Simulation summary

Task: estimate the HSE03 result for the (110) surface of NbMoGe4 (space group C2/m) (9.3 Å film).
Answer: E_vac − E_F 4.82 eV